Relaxed structures from a DFT study of S on Si's site in SiC (P63mc); 4H polytype

They can include metastable forms, forms that only their symmetry keeps from distorting, and reference structures, such as a clean host or a free molecule. Many lattices were held, and may come from another functional. Learned potentials proposed many of the starting structures, and made any amorphous part.

A supercell with the defect (48 C, 1 S and 47 Si atoms, charge +2), relaxed in r2SCAN:
96
Lattice="9.2337 5.3311 0 -9.2337 5.3311 0 0 5.3311 10.0772" pbc="T T T"
Si -4.616 2.665 0
Si 4.617 2.665 0
C -1.536 2.667 1.896
C 1.537 2.666 1.895
C -6.158 5.331 1.891
C -3.073 5.33 1.9
C 0.001 5.329 1.876
C 3.073 5.33 1.9
C 6.159 5.331 1.891
C -4.616 7.996 1.892
C -1.533 7.992 1.896
C 1.533 7.992 1.896
C 4.617 7.996 1.892
C 0 10.661 1.886
Si 0.001 1.771 2.515
Si -4.615 4.441 2.515
Si -1.527 4.447 2.482
Si 1.529 4.447 2.481
Si 4.618 4.441 2.515
Si -6.154 7.108 2.515
Si -3.081 7.11 2.516
Si 0.001 7.092 2.481
Si 3.083 7.109 2.516
Si 6.156 7.109 2.515
Si -1.536 9.772 2.514
Si 1.538 9.772 2.514
C -1.469 4.482 4.44
C 1.472 4.48 4.441
C 0 7.024 4.44
C -6.167 7.122 4.412
C -3.085 7.112 4.415
C 3.088 7.112 4.415
C 6.171 7.122 4.412
C -4.634 9.776 4.412
C -1.531 9.753 4.411
C 1.533 9.752 4.411
C 4.637 9.776 4.412
C 0.002 12.427 4.413
S 0.001 5.331 5.041
Si -4.628 8.003 5.047
Si 4.629 8.003 5.047
Si 0.001 10.648 5.046
Si -3.078 10.662 5.042
Si 3.078 10.662 5.042
Si -3.096 5.363 5.06
Si 3.097 5.362 5.061
Si -7.712 7.965 5.059
Si -1.575 7.996 5.06
Si 1.576 7.995 5.06
Si 7.714 7.965 5.06
C 0 5.331 6.846
C -4.62 7.998 6.929
C -1.541 7.999 6.929
C 1.54 7.999 6.928
C 4.619 7.998 6.929
C -6.153 10.663 6.93
C -3.079 10.662 6.925
C 0 10.66 6.927
C 3.078 10.662 6.925
C 6.152 10.663 6.93
C -1.541 13.326 6.928
C 1.54 13.326 6.928
Si -1.574 6.241 7.555
Si 1.572 6.241 7.554
Si -6.153 8.884 7.566
Si -3.087 8.892 7.565
Si -0.001 8.89 7.561
Si 3.085 8.892 7.565
Si 6.151 8.884 7.566
Si -1.542 11.543 7.561
Si 1.54 11.543 7.561
Si -4.609 11.556 7.567
Si 4.607 11.556 7.566
Si -0.001 14.178 7.552
C -1.53 6.218 9.44
C 1.53 6.217 9.439
C 0 14.23 9.437
C -6.156 8.886 9.456
C -3.078 8.887 9.456
C 0 8.888 9.45
C 3.077 8.887 9.456
C 6.156 8.886 9.456
C -4.617 11.551 9.458
C -1.54 11.554 9.452
C 1.539 11.554 9.452
C 4.616 11.551 9.458
Si 0 5.333 10.075
Si -1.537 8.002 10.069
Si 1.538 8.001 10.069
Si -6.154 10.66 10.075
Si -3.077 10.662 10.076
Si 0.001 10.665 10.054
Si 3.078 10.662 10.076
Si 6.155 10.66 10.075
Si -1.54 13.329 10.069
Si 1.541 13.329 10.069

A supercell with the defect (48 C, 1 S and 47 Si atoms, charge +2), relaxed in HSE06:
96
Lattice="9.2337 5.3311 0 -9.2337 5.3311 0 0 5.3311 10.0772" pbc="T T T"
Si -4.616 2.665 0
Si 4.617 2.665 0
C -1.536 2.667 1.897
C 1.537 2.667 1.896
C -6.158 5.331 1.891
C -3.072 5.33 1.901
C 0 5.329 1.876
C 3.073 5.33 1.901
C 6.159 5.331 1.891
C -4.616 7.996 1.892
C -1.533 7.992 1.897
C 1.533 7.992 1.897
C 4.617 7.996 1.892
C 0 10.661 1.887
Si 0.001 1.77 2.516
Si -4.616 4.441 2.515
Si -1.526 4.447 2.483
Si 1.528 4.447 2.483
Si 4.618 4.441 2.515
Si -6.154 7.108 2.515
Si -3.081 7.11 2.516
Si 0.001 7.091 2.483
Si 3.082 7.11 2.516
Si 6.156 7.109 2.515
Si -1.536 9.772 2.514
Si 1.538 9.772 2.514
C -1.462 4.485 4.442
C 1.465 4.484 4.443
C 0 7.017 4.443
C -6.168 7.123 4.412
C -3.085 7.112 4.415
C 3.087 7.111 4.415
C 6.171 7.123 4.412
C -4.635 9.776 4.412
C -1.531 9.752 4.411
C 1.533 9.751 4.411
C 4.638 9.776 4.412
C 0.002 12.427 4.414
S 0.001 5.331 5.04
Si -4.628 8.003 5.046
Si 4.629 8.003 5.046
Si 0.001 10.648 5.045
Si -3.077 10.662 5.042
Si 3.079 10.662 5.042
Si -3.094 5.362 5.06
Si 3.096 5.361 5.06
Si -7.712 7.966 5.059
Si -1.574 7.995 5.06
Si 1.575 7.994 5.059
Si 7.714 7.966 5.059
C 0 5.331 6.838
C -4.619 7.998 6.93
C -1.541 7.999 6.929
C 1.54 7.999 6.928
C 4.619 7.998 6.929
C -6.153 10.662 6.93
C -3.079 10.662 6.925
C 0 10.661 6.927
C 3.078 10.662 6.925
C 6.153 10.662 6.93
C -1.541 13.326 6.928
C 1.54 13.326 6.928
Si -1.573 6.24 7.554
Si 1.571 6.24 7.553
Si -6.153 8.884 7.566
Si -3.087 8.892 7.565
Si -0.001 8.89 7.561
Si 3.085 8.892 7.564
Si 6.151 8.884 7.566
Si -1.542 11.543 7.561
Si 1.54 11.543 7.561
Si -4.609 11.556 7.566
Si 4.607 11.556 7.566
Si -0.001 14.18 7.551
C -1.53 6.218 9.439
C 1.529 6.217 9.439
C 0 14.23 9.437
C -6.156 8.886 9.456
C -3.078 8.887 9.456
C 0 8.888 9.45
C 3.077 8.887 9.456
C 6.156 8.886 9.456
C -4.617 11.551 9.458
C -1.54 11.554 9.452
C 1.539 11.554 9.452
C 4.616 11.552 9.458
Si 0 5.333 10.075
Si -1.537 8.002 10.069
Si 1.538 8.001 10.069
Si -6.154 10.66 10.074
Si -3.077 10.662 10.076
Si 0 10.665 10.053
Si 3.078 10.662 10.076
Si 6.155 10.661 10.074
Si -1.54 13.33 10.069
Si 1.541 13.329 10.069

A supercell with the defect (48 C, 1 S and 47 Si atoms, charge +2), relaxed in PBEsol:
96
Lattice="9.2337 5.3311 0 -9.2337 5.3311 0 0 5.3311 10.0772" pbc="T T T"
Si 0 0.002 -0.001
Si -4.616 2.665 0
Si 4.617 2.665 0
Si -3.076 5.331 -0.001
C -1.536 2.667 1.897
C 1.538 2.666 1.896
C -6.158 5.331 1.891
C -3.073 5.33 1.902
C 0.001 5.328 1.876
C 3.074 5.329 1.901
C 6.159 5.332 1.891
C -4.616 7.996 1.891
C -1.532 7.992 1.897
C 1.533 7.992 1.897
C 4.617 7.996 1.891
C 0 10.661 1.887
Si 0.001 1.77 2.516
Si -4.616 4.441 2.514
Si -1.527 4.447 2.486
Si 1.529 4.446 2.485
Si 4.619 4.44 2.515
Si -6.153 7.108 2.515
Si -3.081 7.11 2.516
Si 0.001 7.092 2.485
Si 3.083 7.109 2.516
Si 6.156 7.109 2.515
Si -1.536 9.772 2.514
Si 1.538 9.772 2.514
C -1.461 4.486 4.442
C 1.465 4.484 4.443
C 0 7.015 4.443
C -6.167 7.123 4.411
C -3.085 7.112 4.414
C 3.087 7.111 4.413
C 6.171 7.123 4.412
C -4.634 9.775 4.412
C -1.53 9.752 4.411
C 1.533 9.752 4.41
C 4.638 9.776 4.411
C 0.002 12.428 4.412
S 0.001 5.331 5.041
Si -4.626 8.002 5.046
Si 4.628 8.002 5.046
Si 0.001 10.65 5.045
Si -3.077 10.662 5.042
Si 3.078 10.662 5.042
Si -3.093 5.361 5.059
Si 3.095 5.36 5.06
Si -7.712 7.968 5.059
Si -1.572 7.994 5.059
Si 1.573 7.993 5.058
Si 7.714 7.969 5.059
C -0.001 5.331 6.836
C -4.619 7.997 6.93
C -1.54 8 6.929
C 1.538 8 6.928
C 4.618 7.997 6.929
C -6.153 10.661 6.931
C -3.079 10.662 6.925
C 0 10.661 6.927
C 3.078 10.662 6.925
C 6.152 10.661 6.931
C -1.542 13.327 6.929
C 1.541 13.326 6.929
Si -1.572 6.24 7.553
Si 1.569 6.239 7.553
Si -6.153 8.884 7.567
Si -3.087 8.892 7.565
Si -0.001 8.891 7.561
Si 3.084 8.891 7.564
Si 6.15 8.884 7.566
Si -1.542 11.544 7.561
Si 1.54 11.544 7.561
Si -4.61 11.556 7.566
Si 4.607 11.556 7.566
Si -0.001 14.182 7.551
C -1.53 6.218 9.44
C 1.529 6.217 9.439
C -0.001 14.231 9.437
C -6.156 8.886 9.457
C -3.078 8.887 9.456
C 0 8.888 9.451
C 3.077 8.886 9.456
C 6.156 8.886 9.457
C -4.617 11.551 9.458
C -1.54 11.554 9.452
C 1.54 11.554 9.452
C 4.616 11.551 9.458
Si -1.537 8.002 10.07
Si 1.538 8.001 10.069
Si -6.155 10.66 10.074
Si 0.001 10.665 10.054
Si 3.078 10.662 10.076
Si 6.156 10.661 10.074
Si -1.539 13.329 10.069
Si 1.54 13.329 10.07

A supercell with the defect (48 C, 1 S and 47 Si atoms, charge +2), relaxed in RPBE:
96
Lattice="9.2337 5.3311 0 -9.2337 5.3311 0 0 5.3311 10.0772" pbc="T T T"
Si 0 0.002 -0.001
Si -4.616 2.665 0
Si 4.617 2.665 0
Si -3.077 5.331 -0.001
C -1.537 2.666 1.897
C 1.538 2.666 1.896
C -6.158 5.331 1.891
C -3.073 5.33 1.901
C 0.001 5.329 1.876
C 3.074 5.329 1.901
C 6.159 5.331 1.891
C -4.616 7.996 1.891
C -1.533 7.993 1.896
C 1.533 7.993 1.897
C 4.617 7.996 1.891
C 0 10.661 1.887
Si 0.001 1.771 2.516
Si -4.616 4.44 2.514
Si -1.528 4.447 2.484
Si 1.53 4.446 2.483
Si 4.619 4.44 2.515
Si -6.153 7.108 2.515
Si -3.081 7.11 2.516
Si 0.001 7.093 2.483
Si 3.082 7.109 2.516
Si 6.156 7.108 2.515
Si -1.536 9.772 2.514
Si 1.538 9.772 2.515
C -1.469 4.482 4.439
C 1.472 4.48 4.44
C 0 7.024 4.44
C -6.166 7.122 4.411
C -3.085 7.112 4.413
C 3.087 7.111 4.413
C 6.17 7.122 4.411
C -4.634 9.775 4.411
C -1.531 9.753 4.41
C 1.533 9.753 4.41
C 4.637 9.776 4.411
C 0.002 12.428 4.412
S 0.001 5.331 5.041
Si -4.627 8.003 5.046
Si 4.628 8.002 5.046
Si 0.001 10.649 5.045
Si -3.077 10.662 5.041
Si 3.079 10.662 5.041
Si -3.095 5.361 5.059
Si 3.097 5.36 5.059
Si -7.711 7.966 5.058
Si -1.574 7.996 5.059
Si 1.574 7.995 5.059
Si 7.713 7.967 5.059
C 0 5.331 6.846
C -4.619 7.998 6.93
C -1.54 8 6.929
C 1.539 8 6.929
C 4.618 7.997 6.929
C -6.153 10.661 6.931
C -3.079 10.662 6.925
C 0 10.661 6.928
C 3.078 10.662 6.925
C 6.152 10.661 6.931
C -1.542 13.327 6.929
C 1.541 13.326 6.929
Si -1.573 6.24 7.555
Si 1.571 6.24 7.555
Si -6.153 8.884 7.567
Si -3.087 8.892 7.565
Si -0.001 8.891 7.562
Si 3.084 8.892 7.564
Si 6.15 8.884 7.567
Si -1.542 11.544 7.561
Si 1.54 11.544 7.561
Si -4.609 11.556 7.566
Si 4.607 11.556 7.566
Si -0.001 14.18 7.553
C -1.53 6.218 9.44
C 1.53 6.217 9.44
C 0 14.23 9.438
C -6.156 8.886 9.457
C -3.078 8.887 9.456
C 0 8.887 9.451
C 3.077 8.886 9.456
C 6.156 8.886 9.456
C -4.617 11.551 9.458
C -1.54 11.554 9.452
C 1.54 11.554 9.452
C 4.617 11.551 9.458
Si -1.537 8.002 10.07
Si 1.538 8.001 10.069
Si -6.155 10.66 10.074
Si 0.001 10.665 10.054
Si 3.078 10.662 10.076
Si 6.156 10.661 10.074
Si -1.54 13.329 10.069
Si 1.54 13.329 10.07
